DFT results

compound  space group  method  luminous transmittance T_lum for a 10 nm thin film [%]
Sr3Pd2Cu2Ge4  Immm  r²SCAN  41
rhombohedral TlVF2  R-3m  r2SCAN+U+rVV10  55
orthorhombic Na2HgIn3  Pmm2  r²SCAN  33
monoclinic FrTl2In  P21/m  r²SCAN  27
SrCaPd2P2  P-3m1  r²SCAN  41
orthorhombic YTe2Se  Cmcm  r2SCAN+rVV10  54
monoclinic Ca3N4  C2/m  r²SCAN  80
hexagonal NaHgIn  P-6m2  r²SCAN  36
hexagonal Mg4RuIrGe2  P-6m2  r²SCAN  32